Simulation summary

compound & space group & theory & result \\
\hline
ReIr3 & P6_3/mmc, no. 194 & PBE & modulus of rigidity (G) 161.7 GPa; Young's modulus 422 GPa \\
Lu2CdO4 & Fd-3m, no. 227 & r2SCANh & total magnetic moment per atom 0.00 Bohr magnetons per atom \\
NaFe2P2 & I4/mmm, no. 139 & r2SCAN & total magnetic moment per atom 0.00 Bohr magnetons per atom \\
Na2Co3S6 & P-31m, no. 162 & r2SCAN & theoretical band gap Eg 0.00 eV \\